DFT results

Task: estimate the WC result for monoclinic MgSnP2O8 (#12).
Answer: calculated direct gap Eg,dir 2.951 eV